Simulation summary

MoTi (space group Pm-3m) was studied in r2SCAN, where its enthalpy of formation equals -0.01 eV atom⁻¹.
KNa2CuO2 (space group I4mm) (at 8 GPa) was studied in LDA (remark: doubtful), where its direction-averaged hole mass mh (harmonic mean) equals 2.194 mₑ.